crystal  space group  system  theory  result
Be  P63/mmc  -  PBE  density of states within about 0.2 eV of the Fermi level 0.075 states/eV per atom; Drude plasma energy (mean over directions) 5.811 eV; Drude plasma energy (in the basal plane) 6.194 eV; Drude plasma energy (along c) 4.956 eV; resistivity times mean free path, ρλ (mean over directions) 18.39 10⁻¹⁶ Ω m²; resistivity times mean free path, ρλ (in the basal plane) 16.61 10⁻¹⁶ Ω m²
shandite-type Ni3Sn2S2  -  under 7.5 GPa pressure  PBEsol  density of states within about 0.2 eV of the Fermi level 0.479 states/eV per atom
Ga2SbP3  I-4m2  constrained to the Ga2AlP3 lattice  RPBE  density of states within about 0.2 eV of the Fermi level 0.455 states/eV per atom
HfTaCN  P4/mmm  -  SCAN  density of states within about 0.2 eV of the Fermi level 0.305 states/eV per atom; mean Fermi velocity 9.378 10⁵ m/s